Within r2SCAN meta-GGA, a Zn atom (bonded to 4 O; 2.47 Å from the defect) at interstitial H (charge -1; as H on metal; nearest metals Zn at 1.6 Å, In at 2.0 Å, Zn at 2.5 Å, Zn at 2.5 Å and Ga at 3.0 Å) in amorphous form of InGaZnO₄ (remark: not checked against measurements; a learned potential made the glass; usually not the lowest form at this charge; without the cell's charged background, about 0.2 eV higher per unit of positive charge; with the core hole its sign may differ) is found to have a ΔEB(Zn 1s, initial state) with respect to the pristine-film Zn average of -0.39 eV and an initial-state ΔBE(Zn 1s) vs. the same atom without the defect of -0.19 eV.